Computed values

Crystal, Symmetry, Case, Theory, Remark, IP [eV]
LaSe2 (100) surface, Immm, 4.3 Å thick film, LDA, -, 5.17
NbMnCoGa (110) surface, F-43m, 4.2 Å thick film, HISS, doubtful, 4.42
Hg2ZnTe3 (11-20) surface, P3m1, 4.5 Å thick film, HSE12s, -, 5.66
Ge3Si (010) surface, P2_1/m, H-capped slab of thickness 11.8 Å, r²SCAN, -, 4.51
CuIrS2 (001) surface, C2/m, 12.2 Å thick film, GGA-PBEsol, -, 4.99
BaLaNO, Pca21, "(100) surface, 11.1 Å film", GGA-PBEsol, -, 2.02
NbSe2IBr, P-1, "sheet, 1 layer", r2SCAN+rVV10, -, 5.45
In6Ga2TeSe7, -, "Hg_In (site 3 of 6) in a sheet, 1 of 12 replaced", BLYP, -, 5.32
InAl2BAs4 (11-20) surface, R3m, 3.9 Å thick film, r²SCAN, -, 5.52
Rb2Na3Br5 (010) surface, C2/m, 8.9 Å thick film, LDA, -, 5.43
BeZn4Se3Te2 (100) surface, Imm2, 4.0 Å thick film, LDA, -, 5.59
CaAl2Se4, -, "(100) film, about 7 Å thick (on the ordered crystal's own axes)", r²SCAN, -, 6.52
PtSe2, R-3m, "freestanding sheet, 5-layer slab", r2SCAN+rVV10, -, 5.18
Ag2TeS2Se (010) surface, Cmc2_1, 8.4 Å thick film, LDA, -, 5.58
CaMgGe (100) surface, Pnma, 14.8 Å thick film, r2SCAN+rVV10, -, 2.15
MgZn2SSe2 (100) surface, Imm2, 9.9 Å thick film, r²SCAN, -, 6.07
KNCO (11-20) surface, R3m, 8.3 Å thick film, HISS, -, 7.18
ScSbTe (010) surface, Pnma, 8.1 Å thick film, HSE, -, 4.87
Te2As2S, R-3m, "freestanding sheet, 3-layer slab", rVV10, -, 5.05
NaAuO2 (100) surface, Cmcm, 5.4 Å thick film, r²SCAN, -, 4.62
SbSeCl, -, "I_Cl in a sheet, 1 of 12 replaced", rVV10, doubtful, 5.86
CdHg4Se2Te3 (100) surface, I-4m2, 6.8 Å thick film, r2SCAN+D4, -, 5.19
YBO2Se (100) surface, Cmc2_1, 11.2 Å thick film, revTPSS, -, 5.16
Rb3NiO2, -, "(100) thin film, about 9 Å thick, with potassium in place of the outermost rubidium", HISS, -, 2.66
Sc2InN3 (010) surface, C2/c, 9.6 Å thick film, r²SCAN, -, 4.36
MgCN2, P63/mmc, "(11-20) surface, 6.5 Å film", r2SCAN+rVV10, -, 5.64
GaAl3AsSb3 (11-20) surface, P3m1, 6.4 Å thick film, LDA, -, 5.24
Mo5Se9Te, Cm, "sheet, 2 layers", MS-PBEl, doubtful, 5.31
InAl4As3Sb2, Imm2, "(100) surface, 8.4 Å film", SCAN, -, 5.05
Cs2TiClBr5 (100) surface, I4mm, 11.2 Å thick film, HSE, -, 7.08
SrMoO4, Cmcm, "(100) surface, 11.4 Å film", vdW-DF-cx, -, 7.44
LiTl2TiCl6, -, "(10-10) thin film, approximately 12 Å thick, indexed in the ordered unit cell, with I on the outermost Cl sites", r²SCAN, -, 4.92